Computed values

* AcCuP2Zn (space group P3m1): r²SCAN energy above hull (E_hull) 15 meV per atom, cohesive energy 3.97 eV/atom, mass per unit volume 6.75 g/cm^3, energy of formation including the spin-orbit interaction -0.836 eV/atom
* nickel disulfide (space group R-3m): r²SCAN+rVV10 volume-normalised absorption cross-section of a small spherical particle in water over 400–700 nm 17 μm²/μm³, volume-normalised absorption cross-section of a small spherical particle in water over 700–1350 nm 4.0 μm²/μm³